* CrPt₆Cu [Fm3̄m], neutral Cu-site vacancy, 32-atom simulation cell: DFT (LDA) (remark: doubtful) net spin magnetisation per cell 8.866 Bohr magnetons
* HfPtPd₂ [I4/mmm], (100) surface, film 4.0 angstroms in thickness: rev-vdW-DF2 (remark: doubtful: it includes the strain energy of another functional's geometry) surface formation energy 2.20 J m-2
* InGaAl₃P₅ [Cm], neutral interstitial H atom, 30-atom cell, μi = μi(pure element): DFT (r2SCAN) formation energy 1.95 eV
* Sr₂ZnPAs [Cmc2₁], (100) surface, film 6.3 angstroms in thickness: hybrid DFT (HSE06) theoretical Eg^dir 0.760 eV
* ScCo₄Al₈ [Immm], substitutional Cd on the Al site (next to 5 Al, 4 Co and 1 Sc), on 1 of 16 sublattice sites: PET-OMAD-S (machine-learned potential) energy of substitution 1.22 eV
* Pd₅Ni₇ [C2/m], (100) surface, film 11.7 angstroms in thickness: DFT (r2SCAN) ⟨dNN⟩ 2.503 angstrom, slab thickness between the outermost nuclei 10.41 angstrom, minimum nearest-neighbour distance 2.439 angstrom
* YAuBi2 [P4/nmm], (100) surface, 9.2 Å film: DFT (r2SCAN) (remark: doubtful) DOS within ~0.2 eV of EF 0.492 states/eV per atom
* Ta₃Nb₃Pt₂ [R32], neutral Nb-site vacancy, 32-atom simulation cell: DFT (r2SCAN) DOS within ~0.4 eV of EF 0.851 states/eV per atom